DFT results

- orthorhombic TiSi2 (titanium disilicide) (Fddd), interstitial Be atom (Be_i): r²SCAN q_Bader(Be) 1.32 e, Be magnetic moment 0 μB, defect relaxation volume 9.2 Å³, minimum Be-Si distance 2.03 Å, minimum Be-Ti distance 2.50 Å
- hexagonal VN (vanadium mononitride) (P-6m2), Be diffusion by exchange with a vacancy, substitutional on the N site, paired with V_N: r²SCAN (remark: a structure wasn't relaxed in its final electronic state) Bader charge on Be in the most stable configuration 0.22 e, Be magnetic moment in the lowest-energy configuration 0.04 μB, relaxation volume in the lowest-energy state 5.6 Å³, shortest Be-N distance in the lowest-energy state 1.62 Å, shortest Be-V distance in the lowest-energy state 2.11 Å
- tetragonal Ta4N3 (I4/mmm), migration of the Be interstitial, vacancy-ordered rock-salt structure: r²SCAN Bader charge on Be in the most stable configuration 0.55 e, Be magnetic moment in the lowest-energy configuration 0 μB, relaxation volume in the lowest-energy state 6.3 Å³, shortest Be-Ta distance in the lowest-energy state 2.19 Å